Computed values

clean (100)-oriented TiN surface, reaction Ru(cymene)(chd) → Ru(cymene)* + chd* (Ru(cymene)(chd) = (1,3-cyclohexadiene)(p-cymene)ruthenium) at a full inhibitor layer of acetylacetone (enol) (bound by Hacac → C5H7O2* + ½ H2; 3.4 per nm²), 1.78 nm² cell; optB88-vdW//r2SCAN+rVV10 (remark: not checked against measurements; a surface atom is drawn up, over an unknown barrier; from a constrained structure, not a true saddle); apparent barrier (transition state vs. separated reactants) 6.03 eV
a-HfO2 with a surface OH coverage of 6.7 per nm², reaction [C8H17O3P]H* + Hf(NMe2)4 → [C8H17O3P]Hf(NMe2)3* + HNMe2 (Hf(NMe2)4 = tetrakis(dimethylamido)hafnium) at a full inhibitor layer of octylphosphonic acid (bound by OctPO3H2 + OH* → PC8H17O3* + H* + H2O; 5.0 per nm²), less one molecule per cell,, 1.19 nm² cell; optB88-vdW//r2SCAN+rVV10 (remark: not checked against measurements; from a constrained structure, not a true saddle; one patch of a glass that a learned potential made; the reference layer relaxed to a lower form); apparent barrier (transition state vs. separated reactants) 3.58 eV; activation barrier relative to the adsorbed state 4.64 eV
bare W(110) surface, MoCl5 adsorbed on a full inhibitor layer of acetone (bound by acetone → C3H5O* + ½ H2; 4.7 per nm²), 1.48 nm² cell; transition-state theory on rev-vdW-DF2//r2SCAN+rVV10 (remark: not checked against measurements; each molecule is taken to wait as the bound ion; the adsorbed precursor is ionized, so this holds only at about one per cell; with estimated vibrations); Arrhenius activation energy of molecular desorption at 400 °C 1.39 eV; lg(k_des/s⁻¹), molecular desorption, T = 250 °C 3.4; lg(k_des/s⁻¹), molecular desorption, T = 400 °C 6.5; lg(k_des/s⁻¹), molecular desorption, T = 550 °C 8.3
amorphous SiO2 with 4.1 OH per nm², reaction O-[C5H10F3Si]* + MoO2Cl2 → O-MoOCl2(O[C5H10F3Si])* at a full inhibitor layer of (dimethylamino)dimethyl(3,3,3-trifluoropropyl)silane (bound by SiMe2(C2H4CF3)(NMe2) + H* → SiC5H10F3* + C2H7N; 2.1 per nm²), less one molecule per cell,, 1.45 nm² cell; optB88-vdW//r2SCAN+rVV10 (remark: not checked against measurements; one patch of a glass that a learned potential made; the slab has a lower form); apparent barrier (transition state vs. separated reactants) 0.79 eV; activation barrier relative to the adsorbed state 1.64 eV; reaction energy before product desorption, relative to the separated reactants -0.65 eV
bare Cu(111) surface, TiBr4 adsorbed on a full inhibitor layer of aniline (bound by aniline → C6H6N* + ½ H2; 5.4 per nm²), less one molecule per cell,, 1.48 nm² cell; r2SCAN+rVV10 (remark: not checked against measurements); E_ads of the molecule (negative = bound) -0.43 eV
bare Ru(0001) surface, reaction Ru(tmm)(CO)3 → Ru(tmm)(CO)3* (between the inhibitors; Ru(tmm)(CO)3 = tricarbonyl(trimethylenemethane)ruthenium) at a full inhibitor layer of (3-aminopropyl)triethoxysilane (bound by APTES → SiC9H22NO3* + ½ H2; 1.3 per nm²), 1.57 nm² cell; r2SCAN+rVV10 (remark: not checked against measurements); reaction energy before product desorption, relative to the separated reactants -2.68 eV
amorphous MoO3 surface bearing 4.1 OH groups per square nanometer, a model of the native oxide on Mo metal, tricarbonyl(trimethylenemethane)ruthenium adsorbed on a full inhibitor layer of bis(dimethylamino)dimethylsilane (bound by SiMe2(NMe2)2 + H* → SiC4H12N* + C2H7N; 2.0 per nm²), less one molecule per cell,, 1.46 nm² cell; transition-state theory on HSE06-D3(BJ)//r2SCAN+rVV10 (remark: not checked against measurements; one patch of a glass that a learned potential made; the reference layer relaxed to a lower form; with estimated vibrations); Arrhenius activation energy of molecular desorption at 250 °C 0.86 eV; lg(k_des/s⁻¹), molecular desorption, T = 150 °C 7.3; lg(k_des/s⁻¹), molecular desorption, T = 250 °C 9.3; lg(k_des/s⁻¹), molecular desorption, T = 350 °C 10.6
β-Si3N4(0001) with 6.0 OH and 6.0 NH per nm², carrying the product of O-H* + Mo(PhEt)2 → O-Mo(PhEt)(PhEt·H)*, reaction Mo(PhEt)(PhEt·H)* + H2 → Mo(PhEt·H)(H2)* + PhEt (with the co-reactant's H-H bond parted), 1.50 nm² cell; rev-vdW-DF2//r2SCAN+rVV10 (remark: not checked against measurements; a lower path may exist; from a constrained structure, not a true saddle; the products lie above the transition state; the reference surface relaxed to a lower form; the slab has a lower form; the surface rearranged as it relaxed); activation barrier relative to the adsorbed state 1.25 eV; apparent barrier (transition state vs. separated reactants) 1.17 eV